DFT results

PtSiS (Pbca) by DFT-r2SCAN → energy above competing phases 5 meV/atom
RhCoY2B4 (P2_1/m, monoclinic) by DFT-r2SCAN → volume 12.0 Å³ per atom
Ta3LiN4 (Pnnm, orthorhombic) by DFT-r2SCAN → density 12.48 g/cm³, energy above competing phases 8 meV/atom, cohesive energy 6.95 eV/atom, states at Fermi level 0.05 per eV per atom
MgLi2SiS4 (Pnma, orthorhombic) by time-dependent r2SCAN → main peak of electron energy loss by TDDFT 18.3 eV
NbLi2SbO6 (P-1, triclinic) by r2SCAN, of the electrons alone, at long wavelengths → refractive index 1.909, birefringence 0.340
SiB2O5 (C2, monoclinic) by r2SCAN+rVV10 → net moment 0.00 μB per atom
V2Mg3B2O4 (R-3m, rhombohedral) by DFT-r2SCAN → volume 8.8 Å³ per atom
K3F2 (P-3m1) by r2SCAN+rVV10 → density 1.99 g/cm³, energy above competing phases 66 meV/atom, cohesive energy 3.22 eV/atom, states at Fermi level 0.13 per eV per atom
Cu2Ba (P6/mmm, hexagonal) by DFT-r2SCAN → density 5.96 g/cm³, energy above competing phases 42 meV/atom, cohesive energy 3.26 eV/atom, states at Fermi level 0.44 per eV per atom
AuI2Cl (C2/m, monoclinic) by DFT-HSE06 → computed band gap 0.49 eV
AlCuSi2As4 (I-4, tetragonal) by DFT-r2SCAN → electronic permittivity by r2SCAN 12.05
LiB3O5 (I-42d) by DFT-r2SCAN → computed band gap 6.44 eV [observed: LiB3O5 (Pna21): band gap 7.75 eV (298 K, direct)]
NiTi3B4 (Pmmm, orthorhombic) by DFT-r2SCAN → volume 9.7 Å³ per atom
Na7H2P3O12 (Pmn2_1, orthorhombic) by DFT-r2SCAN → static permittivity 5.6
Sn5Nb3Cs (P6/mmm, hexagonal) by DFT-r2SCAN → volume 31.0 Å³ per atom
Ba2OTe (P4/nmm, tetragonal) by DFT-r2SCAN (remark: without LO-TO splitting) → top optical phonon 373 cm⁻¹